Computed values

crystal & space group & system & method & remark & result \\
\hline
cubic yttria & Ia$\bar{3}$ & substitutional titanium impurity at the yttrium site (TiY), on Y bonded to 6 O at 2.28 Å on average, magnetization 0 μB per cell at charge +1 and 1 μB per cell at charge 0 & DD-r2SCAN + one-dimensional multiphonon theory with HSE06 coupling & from an extrapolated curve; other routes probably dominate; such values missed their lab check badly, and real capture can be far faster & direct MPE electron capture cross section at 300 K (initial charge +1) 1.3e-17 cm² \\
beta-Si3N4 & P63/m & Al on Si's site next to a vacancy of N, on the N site with 3 Si neighbours at a mean 1.73 Å, net spin 1 μB at charge +1 and 0 μB at charge 0 & HISS + one-dimensional multiphonon theory with HSE06 coupling & one charge is never the lowest (negative U); the carrier changes its orbital on the way; from an extrapolated curve; such values missed their lab check badly, and real capture can be far faster & σ$_{p}$ (direct multiphonon, 300 K, q = 0) 2.6e-16 cm² \\
4H-silicon carbide & - & magnesium–magnesium complex (MgSi–MgSi), hexagonal and quasi-cubic Si sites, net spin 5 μB at charge +1 and 4 μB at charge 0, metastable configuration at charge 0 & DD-r2SCAN + one-dimensional multiphonon theory with HSE06 coupling & the spin is unsure; the carrier changes its orbital on the way; such values missed their lab check badly, and real capture can be far faster & σ$_{p}$ (direct multiphonon, 300 K, q = 0) 8.8e-15 cm² \\
GaN (gallium nitride) & - & germanium–vacancy complex (GeGa–VN), μ$_{tot}$(q = +1) = 1 μB, μ$_{tot}$(q = 0) = 0 μB & HISS + one-dimensional multiphonon theory with HSE06 coupling & other routes probably dominate; such values missed their lab check badly, and real capture can be far faster & direct MPE electron capture cross section at 300 K (initial charge +1) 1.3e-15 cm² \\